Computed values

- product adduct in the gas-phase ligand-exchange reaction of WCl5 with AlI3 to give WCl4I and AlClI2, multiplicity = 2: ωB97X-D3(BJ) r_W–Cl (bond cleaved in the reaction) 2.52 Å, Mayer bond order of the reaction's scissile W–Cl bond 0.53, r_Al–I (bond cleaved in the reaction) 5.46 Å, Mayer bond order of the reaction's scissile Al–I bond 0.00, W–I distance (bond formed in the reaction) 2.56 Å, W-I Mayer bond order (bond formed by the reaction) 1.33
- interstitial Mo impurity in carbon-doped silicon oxide (SiCOH) with 2 CH3 per 3 Si, +1 charge state, average over supercells: DD-PBE0 on r2SCAN geometries (remark: not checked against measurements; the glass is a bond-switching model; an electronic state is unsure; a lower path may be missing; a saddle is unconfirmed) overall barrier to travel 10 Å from the most stable position 1.92 eV
- Ta(NH)I* → Ta(NH)* + I* on the N-terminated ε-TaN(10-11) surface: r2SCAN+rVV10//rev-vdW-DF2 (remark: the same calculation in rev-vdW-DF2 missed its lab check) reaction barrier measured from the adsorbed reactant 0.27 eV
- a-TiO2 with a surface OH coverage of 4.1 per nm², reaction O-H* + MoO2(acac)2 → O-MoO(OH)(acac)2* (MoO2(acac)2 = bis(acetylacetonato)dioxomolybdenum), simulation cell cross-section 1.46 nm²: optB88-vdW//r2SCAN+rVV10 (remark: not checked against measurements; one patch of a glass that a learned potential made) energy of the adsorbed products relative to the separated reactants -1.41 eV
- bare monoclinic HfO2(-111), ordered monolayer of the thiol C12H26S (R-SH → RS* + H*, R = dodecyl, H* on a surface anion): rev-vdW-DF2 (remark: not checked against measurements; a small difference, which magnifies errors; at one density or more, protons moved, so the layer isn't quite the equation's product) reaction energy per additional molecule as coverage goes from 2.29 to 4.58 nm⁻² (negative if favourable) -1.6 eV
- amorphous 5:1:3 indium-gallium-zinc oxide, O atom (of a hydroxyl; neighbours Zn at 2.04 Å (which has 4 O), In at 2.17 Å (5 O), In at 2.25 Å (6 O); H at 1.006 Å; 1.01 Å from the defect) at interstitial H (charge -1; as a hydroxyl; nearest metals Zn at 2.7 Å, In at 2.8 Å, In at 2.8 Å, In at 2.8 Å and Zn at 2.9 Å): LAK ΔSCF on r2SCAN geometries (remark: a learned potential made the glass; it may ionize in a larger cell; metals trap two of the electrons, and in HSE06 such forms are almost never as stable as charge +1; includes a lasting rearrangement of the glass; without the cell's charged background, about 0.2 eV higher per unit of positive charge) oxygen 1s core-level binding energy minus its mean value in the film without defects 1.24 eV
- acid hydrolysis reaction of Si(OH)3-OGa(OH)2(H2O) with H3O⁺ (aqueous Si–O cleavage, Ga silicate cluster model), 3 additional explicit water molecules, 1 M etchant, associative mechanism: r2SCAN-D4/SMD//B3LYP-D4 (remark: this method missed its lab check; includes the metal's uptake of water; the metal may hold too few waters; forms with a further bridge, which can be much lower, were left out) G(reactant complex) − G(separated reactants) at 25 °C -17.8 kJ mol⁻¹, ΔG of the first intermediate (adduct) vs. separated reactants at 25 °C 46.4 kJ mol⁻¹, ΔG‡(TS2, H transfer) measured from the separated reactants at 25 °C 38.3 kJ mol⁻¹, Gibbs free energy of the second intermediate (adduct) relative to the separated reactants at 25 °C 31.3 kJ mol⁻¹, ΔG‡ for Si-O bond cleavage via TS3 measured from the separated reactants at 25 °C 37.1 kJ mol⁻¹, Gibbs free energy change from the separated reactants to the product complex at 25 °C 1.5 kJ mol⁻¹
- interstitial oxygen in amorphous indium gallium zinc oxide (In:Ga:Zn = 3:2:1), site whose q = 0 relaxed structure is a peroxide, In–O distances 2.13 and 2.27 Å to one O and 2.23, 2.25 and 2.34 Å to its partner: HISS (remark: a learned potential made the glass; not checked against measurements, and a related check on crystals missed; a single hole may be bound too weakly; one site in one model) effective correlation energy U_eff -0.93 eV
- amorphous 4:1:1 indium-gallium-zinc oxide, In atom (bonded to 6 O; 3.96 Å from the defect) at an O vacancy (charge 0; the missing O was bonded to 3 In and 1 Zn; nearest metals In at 1.9 Å, In at 2.0 Å, In at 2.4 Å, Zn at 2.7 Å and Ga at 3.6 Å): r2SCAN meta-GGA (remark: such values missed their lab check, which had only other elements; a learned potential made the glass; it may ionize in a larger cell) ¹¹⁵In NMR quadrupolar coupling parameter C_Q -201 MHz, quadrupole asymmetry parameter η 0.17
- Ru growth on Ru(0001) by thermal ALD with alternating pulses of Ru(DMPD)2 and CH3CH(CH3)OH, doses: 10 Pa for 2 s then 100 Pa for 10 s, with 5 s purges, dmpd: 2,4-dimethylpentadienyl: a mean-field microkinetic model on rev-vdW-DF2 (worse than guessing on published processes) (remark: this model missed its lab check; the model has no sink for the precursor's carbon, so any that stays limits growth; no growth of Ru, with solid C favoured; that may be false, as this functional puts deposition too far uphill) net growth per cycle (GPC) of Ru at 100 °C 0.00 atoms/nm², net growth per cycle (GPC) of Ru at 200 °C 0.00 atoms/nm², net growth per cycle (GPC) of Ru at 300 °C 0.00 atoms/nm², net growth per cycle (GPC) of Ru at 400 °C 0.00 atoms/nm²
- clean C54-TiSi2(001) slab, surface Ti atom (bonded to 8 Si, and to Cl of the adsorbate; 0.1 Å above the adsorbate-free surface's top heavy atom) beside reacted Si2Cl6 (split into Cl2Si2 (on Si and Ti), 3 × Cl (on Ti) and Cl (on Si and Ti)), adsorption density 0.64 nm⁻²: r2SCAN on r2SCAN+rVV10 geometries (remark: the thin slab distorts; the surface is metastable, as it has a lower form; other products may be lower) Bader atomic charge q(Ti) in the electronic ground state 1.38 e, net Bader charge of the core-ionized titanium atom, core-hole charge included 0.98 e
- CH3O adsorbed on Al/Rh-terminated RhAl(110), cell cross-section 1.01 nm^2: rev-vdW-DF2 electron work function at a surface coverage of 1.0 nm⁻² 4.43 eV, Δq_Bader per adsorbate (mean, negative for electron gain) at 1.0 nm⁻² -0.84 e, electron work function at a surface coverage of 2.0 nm⁻² 3.93 eV, Δq_Bader per adsorbate (mean, negative for electron gain) at 2.0 nm⁻² -0.84 e, electron work function at a surface coverage of 4.0 nm⁻² 3.14 eV, Δq_Bader per adsorbate (mean, negative for electron gain) at 4.0 nm⁻² -0.85 e
- indium arsenide [F-43m], vacancy-type Frank partial dislocation, b = 1/3⟨111⟩, line direction ⟨110⟩, stacking fault on (111), lowest-energy core structure found, dislocation dipole array with core separation 16 Å: r2SCAN meta-GGA (remark: not checked against measurements) coefficient of ln(R/r_c) in the elastic energy per unit length 0.261 eV/Å, mean dislocation formation volume per unit length for the As and In cores 2.6 Å³/Å
- monoclinic ZrO2 [P21/c], C on O's site next to F on O's site, charge -1, on the O site with 4 Zr at 2.15 to 2.27 Å and the O site with 3 Zr at 2.05 to 2.16 Å, atom: F with 3 Zr at 2.11 to 2.35 Å, 3 O at 2.56 to 2.71 Å and 1 C at 2.61 Å, part of the defect: r2SCAN ΔSCF (remark: such values missed their lab check, which had only other elements) F 1s core-level binding energy shift relative to substitutional F on the O site in charge state +1 -0.82 eV, F 1s initial-state CLS vs. F_O (q = +1) -0.71 eV, F 1s XPS shift due to final-state effects (referenced to fluorine substituting for oxygen in the +1 charge state) -0.11 eV
- iPrOH adsorbed on bare RuO2(110), molecularly adsorbed at 0.85 per nm²: rev-vdW-DF2 (remark: the same calculation in r2SCAN+rVV10 missed its lab check) E_ads (negative for stable adsorption) -1.74 eV
- carbon [Fd-3m], N_C–N_C center, minimum-energy configuration at every charge state: DD-r2SCAN lowest principal elastic dipole moment at charge +1 and E_F = E_v (positive sign: defect expands the lattice) -5.8 eV, elastic dipole tensor, middle principal component, q = +1, E_F at VBM, positive if the defect expands the lattice -5.8 eV, maximum principal elastic dipole, charge +1, E_F − E_VBM = 0 (positive for expansion) 19.4 eV
- amorphous 1:3:6 indium-gallium-zinc oxide, Zn atom (bonded to 5 O at 1.94 to 2.25 Å), quenched structure 1, no defects: HSE06 on r2SCAN geometries (remark: such values missed their lab check; a learned potential made the glass) ⁶⁷Zn quadrupolar coupling constant C_Q -21.2 MHz
- diamond cubic Si [Fd-3m], Ge on Si's site next to interstitial H, net spin 1 μB at charge 0 and 0 μB at charge -1, in a metastable form at charge 0: HSE06 + one-dimensional multiphonon theory (remark: one charge is never the lowest (negative U); other routes probably dominate; such values missed their lab check badly, and real capture can be far faster) σ_n(T = 300 K) for direct multiphonon capture of an electron at a defect of charge 0 3.8e-22 cm², σ_n(T = 450 K) for direct multiphonon capture of an electron at a defect of charge 0 2.1e-20 cm², nonradiative electron capture coefficient at room temperature, direct multiphonon emission, for a center initially in charge state 0 7.9e-15 cm³/s, activation energy of the electron capture cross-section near 300 K, charge state 0 0.26 eV
- α-cristobalite SiO2(101) surface with 4.9 single silanols/nm², etch step (*O)3Si(SH) + HCl(g) → (*O)3SiCl + H2S(g) (HCl replacing SH), supercell cross-section 1.63 nm²: r2SCAN+rVV10 (remark: the saddle covers only a later part of the step) zero-point contribution to the activation barrier measured from the adsorbed reactant 0.03 eV, zero-point vibrational energy (ZPVE) contribution to the transition state energy relative to isolated reactants 0.07 eV
- gas-phase reaction MnCp(CO)2(NH3) → MnCp(CO)2 + NH3: CCSD(T)//PBE0-D3(BJ) (remark: a ground state's spin is unsure; a large T1 diagnostic) DH_298 (bond dissociation enthalpy) 132.3 kJ mol⁻¹
- gas-phase reaction Al(acac)I2 → Al(CH3)I2 + CH3C(O)CHCO, acac: acetylacetonate: ωB97M-V//PBE0-D3(BJ) (remark: this method missed its lab check on main-group barriers; the saddle lies below the separated products; a bond opens before this saddle, over an unknown barrier) ΔH‡(298 K), single step 284.6 kJ mol⁻¹
- non-crystalline InGaZnO4, Ga atom (bonded to 4 O at 1.83 to 1.89 Å), quenched structure 5, no defects: LAK on r2SCAN geometries (remark: such values missed their lab check; a learned potential made the glass; the sign means little, as η is near 1) quadrupole interaction constant C_Q of the ⁷¹Ga nucleus -15.1 MHz
- MnP-type ruthenium monophosphide: optB88-vdW//rev-vdW-DF2 (remark: not checked against measurements; has imaginary modes) ΔG_f(200 °C) in the harmonic approximation, relative to solid Ru and black P -0.511 eV per atom, ΔG_f(300 °C) in the harmonic approximation, relative to solid Ru and black P -0.513 eV per atom, ΔG_f(400 °C) in the harmonic approximation, relative to solid Ru and black P -0.515 eV per atom
- gas-phase dissociative electron attachment e⁻ + SnH3(NHtBu) → SnH2(NHtBu)⁻ + H: PBE0-D3(BJ)//ωB97X-D3(BJ) (remark: not checked against measurements) 0 K thermochemical limit for the reaction 1.14 eV
- clean (111) facet of Cu, reaction [C8H17S]* + Ru(EtCp)2 → EtCp* + [C8H17S]Ru(EtCp) (Ru(EtCp)2 = bis(ethylcyclopentadienyl)ruthenium) at a full inhibitor layer of 1-octanethiol (bound by OctSH → C8H17S* + ½ H2; 6.1 per nm²), less one molecule per cell,, simulation cell cross-section 1.48 nm²: r2SCAN+rVV10 (remark: not checked against measurements) overall reaction energy, separated reactants to separated products 3.33 eV
- V_Mo–H_ad complex, free-standing 2H-MoS2 monolayer: r2SCAN+rVV10 (remark: not checked against measurements) formation energy when neutral (from H2 gas and bcc Mo) 6.80 eV
- gas-phase dissociation MoMeF4⁻ → MoF4 + CH3⁻: ωB97M-V//ωB97X-D3(BJ) (remark: not checked against measurements) dissociation energy D_0 4.60 eV
- the gas-phase dissociative ionization e⁻ + RhF(CO)3 → RhF(CO)2 + CO⁺ + 2 e⁻: B2GP-PLYP-D3(BJ)//ωB97X-D3(BJ) (remark: not checked against measurements) 0 K thermochemical limit for the reaction 15.33 eV
- BPSG with an atomic ratio B:P:Si = 3:2:14 (modeled as Si28B6P4O75), one Kr atom, solute at rest in its lowest-energy site in one amorphous cell, centred 2.98 Å from the nearest atom of the solute-free host, minimum solute–host separation r(Kr–O) = 3.12 Å: r2SCAN+rVV10 (remark: the glass is a bond-switching model) highest harmonic eigenfrequency of the guest with the glass immobilised 80 cm^-1, 2nd highest harmonic frequency of the guest (host atoms fixed) 50 cm^-1, harmonic vibrational frequency of the guest's 3rd highest mode with the glass atoms frozen 30 cm^-1
- Cl on O's site in amorphous In-Ga-Zn oxide (In:Ga:Zn = 2:2:1), at an O site originally bonded to Ga at 1.93 Å, In at 2.09 Å, Zn at 2.15 Å, In at 2.15 Å: HSE06 hybrid DFT (remark: a learned potential made the glass; not checked against measurements; one site in one model; includes a lasting rearrangement of the glass) (+/−) level's depth below the conduction band minimum -0.41 eV
- the gas-phase reaction La(SiH3)Cl2 → LaCl2 + SiH3: PBE0-D3(BJ) La-Si bond length to the leaving ligand in the reactant 3.032 Å, total Wiberg-Mayer bond order to the dissociating ligand 0.85, relaxed bond stiffness (inverse compliance) of the bond being cleaved 75 N/m, Σq_Bader over the atoms of the leaving ligand, reactant state -0.58 e, D_e (frozen fragment geometries) 241 kJ mol⁻¹
- Cu2O(100) with 5.6 bridging OH per nm² (a model of copper's native oxide), MoF6 adsorbed, 1.43 nm² cell: r2SCAN+rVV10 (remark: a structure isn't fully relaxed; an electron probably moves on adsorption; the adsorbed molecule is an ion) shortest fluorine–hydrogen distance, from the molecule to the surface 1.82 Å, relative lengthening of the molecule's most elongated Mo-F bond upon adsorption 6 %, Bader charge of the adsorbate -1.19 e